A Ga atom (bonded to 5 O; to 4 O without the defect; 2.85 Å from the defect) at interstitial H (charge -1; as H on metal; nearest metals Zn at 1.7 Å, Ga at 1.7 Å, Ga at 2.8 Å, Ga at 3.0 Å and Ga at 3.4 Å) in amorphous Ga-Zn mixed oxide with a molar Ga-to-Zn ratio of 2:1 was studied in LAK on r²SCAN geometries (remark: such values missed their lab check; a learned potential made the glass; usually not the lowest form at this charge), where its nuclear quadrupole coupling constant C_Q of ⁷¹Ga equals 24.7 MHz.

A Ga atom (bonded to 4 O; 2.84 Å from the defect) at an O vacancy (charge 0; the missing O was bonded to 1 Ga and 2 Zn; nearest metals Ga at 1.5 Å, Zn at 1.8 Å, Zn at 2.1 Å, Ga at 2.8 Å and Ga at 3.3 Å) in amorphous Ga-Zn mixed oxide with a molar Ga-to-Zn ratio of 1:1 was studied in r²SCAN (remark: such values missed their lab check; a learned potential made the glass), where its nuclear quadrupole coupling constant C_Q of ⁷¹Ga equals 23.1 MHz and its asymmetry parameter η of the electric field gradient tensor equals 0.49.

A Ga atom (bonded to 5 O; 2.91 Å from the defect) at an O vacancy holding two H (charge +2; as one H on metal and a hydroxyl; the missing O was bonded to 2 In and 1 Ga; nearest metals Ga at 1.9 Å, In at 2.3 Å, In at 2.4 Å, In at 3.4 Å and Ga at 3.5 Å) in amorphous In-Ga mixed oxide with a molar In-to-Ga ratio of 1:2 was studied in LAK on r²SCAN geometries (remark: such values missed their lab check; a learned potential made the glass; includes a lasting rearrangement of the glass; the sign means little, as η is near 1), where its nuclear quadrupole coupling constant C_Q of ⁷¹Ga equals 19.6 MHz.